* HfO2 on GaAs(110), As dangling bond (backed by three Ga) (charge -1; 0.7 Å into the GaAs from the interface; nearest its centre are As at 0.0 Å, Ga at 2.4 Å and Ga at 2.4 Å) in a stack: PBEsol on HSE06 geometries (remark: atoms' shifts narrowly missed their lab check; one small model of the interface) initial-state As 3d binding-energy shift caused by the defect (one atom 3.8 Å from the defect's centre) -0.31 eV, initial-state As 3d binding-energy shift caused by the defect (one atom 3.9 Å from the defect's centre) -0.25 eV, initial-state Hf 4f binding-energy shift caused by the defect (one atom 3.9 Å from the defect's centre) -0.19 eV, initial-state Hf 4f binding-energy shift caused by the defect (one atom 4.0 Å from the defect's centre) -0.11 eV, initial-state As 3d binding-energy shift caused by the defect (one atom 4.0 Å from the defect's centre) -0.22 eV, initial-state O 1s binding-energy shift caused by the defect (one atom 4.1 Å from the defect's centre) -0.16 eV